DFT results

Calculations on YAu$_{2}$ [#139] with HSE06 (remark: not checked against measurements) yield a product of bulk resistivity and electron mean free path for current along a, with constant mean free path of 17.5 ×10⁻¹⁶ Ω m², a ρ₀λ product along c (constant mean free path approximation) of 15.1 ×10⁻¹⁶ Ω m² and an orientation-averaged ρ₀λ figure of merit in the constant-mean-free-path approximation of 16.6 ×10⁻¹⁶ Ω m².
With collision-limit rate theory on r2SCAN-D4//ωB97X-D3(BJ), we obtain for the formation of NiH(SiHCl$_{2}$)(PF$_{3}$)$_{3}$ from Ni(PF$_{3}$)$_{3}$ and SiH$_{2}$Cl$_{2}$ by gas-phase oxidative addition (remark: the same calculation in ωB97M-V missed its lab check on rates; no saddle was found, and the real rate may be far lower; may be far slower at low pressure; the bond is only partly broken in the product) a log10 of an upper limit on the rate constant (cm³ molecule⁻¹ s⁻¹) at 100 °C in the high-pressure limit of -9.6, a log10 of an upper limit on the rate constant (cm³ molecule⁻¹ s⁻¹) at 200 °C in the high-pressure limit of -9.5, a log10 of an upper limit on the rate constant (cm³ molecule⁻¹ s⁻¹) at 300 °C in the high-pressure limit of -9.5 and a log10 of an upper limit on the rate constant (cm³ molecule⁻¹ s⁻¹) at 400 °C in the high-pressure limit of -9.5.
Calculations on the Σ59 (553)[1-10] symmetric tilt grain boundary in bcc Mo with RPBE (remark: not checked against measurements) yield a work of separation per unit area of 3.80 J/m².
With r2SCAN ΔSCF on r2SCAN+rVV10 geometries, we obtain for a Si atom (bonded to N and 3 C) of intact adsorbed SiMe3(NMe2) on clean Rh(111) (coverage = 1.01/nm2) (remark: not checked against measurements) an initial-state part of the Si 2p3/2 shift (relative to Si bonded to N and 3 C in gaseous SiMe3(NMe2), after adding the adsorbate-free surface's work function) of 2.08 eV.
With RPBE//rev-vdW-DF2, we obtain for SiH$_{2}$Cl* → SiH$_{2}$* + Cl* on C49 TiSi$_{2}$(021) (Si-terminated, a < c < b setting) (remark: not checked against measurements) a ΔE$_{rxn}$ (species adsorbed separately) of -0.11 eV.
With CCSD(T)//ωB97X-D3(BJ), we obtain for gaseous YF (name: yttrium monofluoride) an adiabatic ionisation energy of 6.70 eV.
Calculations on NF$_{3}$ on clean AlN(10$\bar{1}$0) (coverage 1.08 × 10¹⁴ cm⁻², molecular state) with r2SCAN+rVV10 (remark: at best metastable, as a reacted form is lower in r2SCAN+rVV10) yield a net QTAIM charge of the adsorbate of -0.06 e and a shift in the local vacuum level above the surface upon adsorption of -0.40 eV.
With r2SCAN ΔSCF on r2SCAN+rVV10 geometries, we obtain for a surface Hf atom (bonded to 6 O and H; 1.6 Å below the adsorbate-free surface's top heavy atom) beside the adsorbed product of the step O-Hf(NMe2)3* → O-HfH(NMe2)2* + MeN=CH2 (earlier: Hf(NMe2)4 binds at O-H and loses NMe2 as HNMe2) on hydroxylated ($\bar{1}$11) face of monoclinic-phase HfO$_{2}$ bearing 2.3 terminal and 2.3 bridging OH groups per square nanometer (coverage = 0.76/nm2) (remark: its lab check passed, but had no case like this; the product may have lower forms; less sure for a transition metal in a compound) a Hf 4f7/2 CLS relative to the substrate component of 0.00 eV, a Hf 4f7/2 XPS shift due to initial-state effects, measured from the substrate's own peak of -0.03 eV and a final-state contribution to the Hf 4f7/2 core-level shift relative to the substrate peak of 0.03 eV.
Calculations on the wet-etch step in which aqueous F⁻ together with NH$_{4}$⁺ breaks the Si-O bond of Si(OSiH$_{3}$)$_{2}$F-OSiH$_{3}$ (cluster model for SiO$_{2}$) (3 more waters included explicitly, 1 mol dm⁻³ etchant with its components already associated, proceeds associatively) with ωB97M-V/SMD//B3LYP-D4 (remark: this method missed its lab check) yield a ΔE$_{elec}$ of the reactant complex vs. separated reactants of -48.9 kJ/mol, an electronic energy of transition state 1 (silicon–fluorine bond formation) referenced to the infinitely separated reactants of -45.9 kJ/mol, an electronic energy of INT1 (adduct) relative to the isolated reactants of -73.1 kJ/mol, an electronic energy of the second transition state (formation of the Si–O bond) with respect to the isolated reactants of -42.1 kJ/mol, an E$_{elec}$ rel. to isolated reactants (2nd intermediate, adduct) of -57.9 kJ/mol and a relative electronic energy of TS3 (transfer of 3 H, separated reactants = 0) of -8.2 kJ/mol.
Calculations on the Σ5 (430)/(100)[001] asymmetric tilt grain boundary in fcc Al with PBEsol + Landauer transport (remark: the same calculation in r2SCAN missed its lab check) yield a RA of 0.374 fΩ m², an average probability that an electron coming from the (430) grain is reflected of 34.4 %, an average probability that an electron coming from the (100) grain is reflected of 37.5 % and a G/A (Landauer) of 0.9600 ×10¹⁵ S/m².
Calculations on SiCl/NiSi(111) with mixed Ni/Si termination with rev-vdW-DF2 (remark: this method missed its lab check) yield a ΔE$_{f}$ (vs. SiH$_{4}$(g), HCl(g), H$_{2}$(g)) of -1.88 eV.
Calculations on interstitial N in beta-Si3N4 [P63/m] (charge -2, spin 1/2, about C1 symmetry, nucleus: N with 3 Si at 1.76 to 1.83 Å, part of the defect and with the most spin) with HSE06 (remark: this charge is never the stable one) yield a ¹⁴N Fermi contact hyperfine constant of 18.0 MHz, a dipolar hyperfine coupling T of ¹⁴N (A∥ = A$_{iso}$ + 2T) of 29.4 MHz, a ¹⁴N NQCC of 2.93 MHz, a η$_{Q}$ of 0.25, a ∫(ρ↑ − ρ↓) dV over the atom's Voronoi cell of 0.520 electrons and a s-orbital spin population in the atom's PAW sphere of 0.014 electrons.
With PBEsol on r2SCAN+rVV10 geometries, we obtain for a free-standing rock-salt (Fm-3m) GaN(110) slab with 16 cation layers (nothing adsorbed on either face) (remark: not checked against measurements) a surface formation energy (mean of both faces) of 0.65 J/m², an energy relative to bulk wurtzite (P63mc) of 937.0 meV per cation, an energy of the crystal that it was cut from relative to the bulk wurtzite (P63mc) phase of 873.2 meV per cation and a magnitude of the vacuum potential step across the slab of 0.00 eV.
Calculations on the (021) surface plane of zirconium disilicide (ZrSi$_{2}$) [#63] (outer planes as cut: Zr/Si/Si/Si at depths of 0.0/0.7/1.0/2.0 Å, axes: 3.7 × 14.8 × 3.7 Å) with rev-vdW-DF2 (remark: not checked against measurements) yield a surface formation energy of 2.39 J/m².
With RPBE//rev-vdW-DF2, we obtain for the surface reaction SiCl$_{2}$OH(ad) → SiCl$_{2}$(ad) + OH(ad) on Si-terminated MoSi$_{2}$(10$\bar{1}$1) (hexagonal phase) (remark: not checked against measurements) a ΔE$_{rxn}$ (species adsorbed separately) of -0.08 eV.
Calculations on a nearest-neighbor V$_\text{Si}$–F$_\text{i}$ pair in elemental silicon (Si) (charge-state-specific ground-state geometry) with r²SCAN yield a relaxation volume of the defect with charge +1, electron chemical potential at the VBM of 2.0 Å^3, a relaxation volume in charge state +1 with the Fermi level at the conduction band minimum of -0.8 Å^3, a lower bound over defect orientations of the formation energy change per unit tensile biaxial strain in the (001) plane, charge +1, Fermi level at VBM of -15 meV/%, a biaxial strain coefficient of the defect formation energy ((001) plane, tensile positive), highest value over all orientations, charge state +1, Fermi energy at the valence-band edge of -15 meV/%, a rate of change of the formation energy with uniaxial-stress tensile strain along [110], q = +1, Fermi energy at the valence band edge, lowest value over orientations of -44 meV/% and a max ∂E$_{form}$/∂ε for [110] uniaxial stress, tension positive, maximum taken over orientations, charge state q = +1, ε$_{F}$ = VBM of 30 meV/%.
With TASK on r2SCAN geometries, we obtain for P63mc ZnO containing 2.6×10²¹ cm⁻³ of F_O substitutional defects (6.25% of O sites) (periodically repeated neutral dopants, lattice constants fixed at the undoped r2SCAN values, no SOC) (remark: the same calculation in HSE06 missed its lab check) a calculated Δ(E$_{C}$ − E$_{V}$) on doping for the host-like band edges of -0.259 eV.
With RPBE ΔSCF on r2SCAN+rVV10 geometries, we obtain for an In atom (in Cl2In; bonded to 2 Cl, and to Co and 2 Si of the surface) of reacted InCl3 (split into Cl2In (on Co and Si) and Cl (on Co and Si)) on Si-terminated bare CoSi$_{2}$(111) surface (outermost trilayer Si-Co-Si) (coverage = 0.91/nm2) (remark: its lab check passed, but had no case like this; its calibration, in a metal, may not carry over; other products may be lower) an In 3d5/2 core-level binding energy relative to E$_{F}$ (calibrated against one experimental peak) of 444.56 eV.
With LAK, we obtain for ScPdSn [#190] (DFT-r2SCAN optimised crystal structure) a product of bulk resistivity and electron mean free path for current along a, with constant mean free path of 76.5 ×10⁻¹⁶ Ω m², a ρ₀λ product along c (constant mean free path approximation) of 22.3 ×10⁻¹⁶ Ω m² and a ratio λ/⟨σ⟩ of mean free path to direction-averaged conductivity (constant λ) of 42.3 ×10⁻¹⁶ Ω m².
Calculations on the reaction C6H5S* + H* → PhSH at a full inhibitor layer of benzenethiol (bound by PhSH + OH* → C6H5S* + H2O; 2.7 per nm²) on amorphous Al2O3 with 7.2 OH per nm² (1.11 nm² cell) with transition-state theory on rev-vdW-DF2//r2SCAN+rVV10 (remark: r2SCAN+rVV10 missed its lab check on layers' densities and losses; one patch of a glass that a learned potential made; the reference surface relaxed to a lower form; the slab has a lower form) yield a forward activation energy from the Arrhenius equation at 250 °C of 0.13 eV, a log10 of the forward rate coefficient in s⁻¹ at 250 °C of 11.8 and a common logarithm of the rate coefficient for the reverse process (per second) at 250 °C of 8.7.
With ωB97M-V//ωB97X-D3(BJ), we obtain for the unimolecular decomposition of the isolated LaCl$_{3}$(NH$_{3}$) cation to LaCl$_{3}$ + NH$_{3}$⁺ (remark: not checked against measurements) an energy change on dissociation at 0 K of 1.59 eV.
Calculations on a reaction intermediate along the gas-phase insertion pathway from RhCl(CO)$_{2}$ and SiF$_{2}$ to Rh(SiClF$_{2}$)(CO)$_{2}$ (singlet state, old and new bonds both present) with r2SCAN-D4//ωB97X-D3(BJ) (remark: not checked against measurements) yield a ΔH(298 K) relative to separated reactants of -223.7 kJ/mol.
Calculations on an O vacancy in an W(110)-electrode stack of amorphous HfO$_{2}$ holding 6.2 more O per nm² (site coordinated to 1 Hf and 2 W, 1.5 Å from the electrode's surface plane at interface 1, 8.8×10¹³ cm⁻²) with PBEsol (remark: one site in one model; only its sign was checked against measurements) yield a ΔSBH for electrons (positive = increase in effective work function) of -0.01 eV.
Calculations on Mn in place of one Ir atom in the top plane of the Ir(111) surface with RPBE on rescaled rev-vdW-DF2 geometries (remark: the same calculation in rev-vdW-DF2 missed its lab check on pure metals) yield a Mn-for-Ir replacement energy relative to a single Mn atom in vacuum and solid Ir of -3.95 eV and an E$_{segr}$ from a like site at 4.4 Å depth to this site (negative if exothermic) of -0.03 eV.